Computed values

At the PET-OMat-S (machine-learned potential) level, InAlAsSb [Pmm2] (on the lattice of GaAlAsSb) shows a shear modulus (Hill average) of 24.56 GPa and a Young's modulus (Hill average) of 66.50 GPa.